Simulation summary

According to PBEsol ΔSCF on r2SCAN+rVV10 geometries, a C atom (in a molecule with no bond to the surface; bonded to 2 N) of intact adsorbed 1,3-dimethylimidazol-2-ylidene on α-cristobalite SiO$_2$(101) surface with 2.4 OSi(CH3)3 and 2.4 OH groups per nm² (coverage 0.61 per nm²) (remark: not checked against measurements; one of several forms of this termination) has a C 1s CLS relative to C with 2 N neighbors in the gaseous NHC IMe of 0.17 eV.